Calculated properties

| formula | case | method | remark | result |
|---|---|---|---|---|
| single Nb atom on unsupported 1H-phase WS2 monolayer with one substitutional O at an upper-face S site | - | r2SCAN+rVV10 | this method missed its lab check | ETS (through-sheet penetration, free atom = 0) 0.58 eV; ETS for penetration vs. bulk Nb 7.35 eV; transition-state energy of through-layer migration, adatom on the pristine layer as reference 2.65 eV |
| one Re atom on free-standing monolayer 1T-PtSe2 with two Se vacancies, one in each face and as close as they can be | - | HSE06+rVV10 on r2SCAN+rVV10 geometries | the same calculation in r2SCAN+rVV10 missed its lab check; may not be converged | ETS (through-sheet penetration, free atom = 0) -4.40 eV |
| one oxygen atom on free-standing monolayer hexagonal BN with a 21.8° tilt boundary made of pentagons and heptagons, with B–B bonds | the defect, once relaxed, is different on its two sides, one of which is termed upper | RPBE-D3(0) on r2SCAN+rVV10 geometries | r2SCAN+rVV10 missed the one such barrier measured; bonds of the sheet break open; partly strain, at r2SCAN+rVV10's lattice constant | relative energy ΔE at the permeation TS (vs. free atom) -4.46 eV; ETS for penetration relative to ½ O2 -1.57 eV; transmission transition-state energy referenced to the adsorbed atom on the undefected layer -2.85 eV |
| Sr single atom on pristine 1T-phase HfS2 monolayer, free-standing | - | rev-vdW-DF2 on r2SCAN+rVV10 geometries | the same calculation in r2SCAN+rVV10 missed its lab check; may not be converged | ETS (through-sheet penetration, free atom = 0) 2.25 eV |